## pristine Mo(110), surface Mo atom (bonded to 10 Mo, and to Cl of the adsorbate; level with the adsorbate-free surface's top heavy atom; one of 8 alike) beside the adsorbed product of the step MoCl3* → MoCl2* + Cl* (earlier: MoCl5 dissociates at its bond to Cl, then the fragment gives Cl to the face), coverage 0.89 per nm²
r2SCAN on r2SCAN+rVV10 geometries results
remark: the product may have lower forms
Bader charge of Mo (ground state): 0.14 e
Bader charge of Mo (with the core hole, counting its charge): -0.28 e
range of the initial-state Mo 3d5/2 shifts over the like atoms (highest less lowest): 0.11 eV

## GaAs, Ru replacing Ga (Ru_Ga)
r²SCAN results
Bader charge of the Ru atom (defect charge +1): 0.15 e
Bader charge of the Ru atom (defect charge 0): 0.11 e

## Cr single atom + V_Se(top) in free-standing GaSe monolayer, where it lands from above, in a periodic sheet of 63 atoms
r2SCAN+rVV10 results
highest filled level relative to the vacuum (on the atom's side): -5.10 eV
lowest empty level relative to the vacuum (on the atom's side): -4.03 eV

## TaTiN2 (I4_1/amd, no. 141), migration of the W interstitial, an ordered alloy
optB86b-vdW on r2SCAN geometries results
remark: not checked against measurements
migration barrier (along [100]): 1.31 eV
migration barrier (in all three dimensions): 1.34 eV
solution energy at the highest saddle (against bulk W): 10.73 eV